DFT results

We ran HSE06 on LuNbO₄ (Cmcm) and found that its calculated band gap is 5.84 eV.
When PtZn₂Al (P6₃/mmc) is calculated with HSE06, the calculated band gap is 0.00 eV.
We ran PBE0 on ordered MgS₀.₅Se₀.₅ (I4̄2d) and found that its calculated band gap is 4.63 eV.
When In₂AlGaSe₄ (P1) (-1.6% biaxial strain in the (001) plane) is calculated with TASK, the calculated band gap is 0.85 eV.
We ran LDA on 9R-BaRuO₃ and found that its calculated band gap is 0.00 eV.
We ran HSE06 on Pb₂AlTaO₆ (Fm3̄m) (at 1.5 GPa) and found that its calculated band gap is 3.77 eV.
When Nb₄B₂SnS (P6̄m2) is calculated with HSE06, the calculated band gap is 0.00 eV.
We ran r2SCAN on TiCo₄Ge₃ (I4/mmm) and found that its calculated band gap is 0.00 eV.
When ZnAl₂GeN₄ (I4̄2m) is calculated with DD-RSH-CAM, the calculated band gap is 4.95 eV.
When GeSi₈C (R3m) (at 16 GPa) is calculated with SG4, the calculated band gap is 0.00 eV.
When RbHSe (P1̄) is calculated with DD-RSH-CAM, the calculated band gap is 5.25 eV.
We ran LDA on MgRhZnGa (F4̄3m) and found that its calculated band gap is 0.00 eV.
When Si2Ge3C (Imm2) (+0.75% shear strain between [010] and [100]) is calculated with HSE06 (remark: doubtful), the calculated band gap is 0.26 eV.
When InAl₂ (R3̄m) is calculated with r2SCAN, the calculated band gap is 0.00 eV.
We ran PBE0 on BaCaZnSb₂ (Cmc2₁) and found that its calculated band gap is 1.16 eV.
When Li₂ThSnSe₄ (P2/m) is calculated with TPSSh, the calculated band gap is 1.35 eV.